Simulation summary

Al(CH3)3(ads) → Al(CH3)2(ads) + CH3(ads) on γ-TiAl(110) with Al termination; r²SCAN+rVV10//rev-vdW-DF2 (remark: this method puts whole depositions too far uphill; the slab's lower magnetic state isn't used); energy of reaction with all species adsorbed separately 0.27 eV
reaction Mo(cyclo[C(CHCH3)CHCHCHCHCH])(PhEt)* → Mo(PhEt)* + cyclo[C(CHCH3)CHCHCHCHCH]* on Mo(110), PhEt: ethylbenzene; optB88-vdW//rev-vdW-DF2 (remark: the same calculation in rev-vdW-DF2 missed its lab check; the barrier may be far too high, as the path may not begin at the reactant's lowest pose); energy barrier for the surface reaction from the adsorbed initial state 0.53 eV
zinc-blende GaSb in F-43m, C on Ga's site, charge +1; DFT-r2SCAN; direction-independent on-site spring constant k of carbon 8.7 eV/Å²
fluorinated rutile SnO2(110) (9.3 F/nm²), reaction Sn(acac)3* + F* + Hacac(g) → Sn(acac)4* + HF(g) at a top Sn atom (originally bonded to 5 O and 1 F), 1.29 nm² cell; RPBE//r²SCAN+rVV10 (remark: not checked against measurements; a state may be metastable; crowded by its periodic images; sensitive to the slab's thickness); reaction energy of the ligand's uptake 0.06 eV
gaseous CuCl(thf)⁻, doublet, in loosely held pieces, anion of: chloro(tetrahydrofuran)copper; ωB97X-D3(BJ); Cu Hirshfeld charge -0.33 e; Cl Hirshfeld charge -0.51 e; Hirshfeld atomic spin population of copper 0.90; Hirshfeld atomic spin population of chlorine 0.06
aqueous reaction in which a water molecule, assisted by NH3, cleaves the Si-F bond of Si(OH)3-F, 3 further explicit waters, etchant at 1 mol/L, an alternative to the lowest path found, associative path; r²SCAN-D4/SMD//B3LYP-D4 (remark: this method missed its lab check); Gibbs free energy barrier at 25 °C (largest rise from the reactants or any preceding minimum) 31.2 kJ mol⁻¹
zirconium monocarbide in Fm-3m, diffusion of interstitial Ru; DFT-r2SCAN (remark: not checked against measurements); 3D migration barrier 0.86 eV; solution energy at the highest saddle point, relative to bulk Ru 8.33 eV
the gas-phase reaction Y(OtBu)3 → Y(OH)(OtBu)2 + Me2C=CH2; transition-state theory on ωB97M-V//PBE0-D3(BJ) (remark: not checked against measurements); common logarithm of the unimolecular rate coefficient in the high-pressure limit (s⁻¹), 200 °C -17.6; common logarithm of the unimolecular rate coefficient in the high-pressure limit (s⁻¹), 300 °C -12.2; common logarithm of the unimolecular rate coefficient in the high-pressure limit (s⁻¹), 400 °C -8.5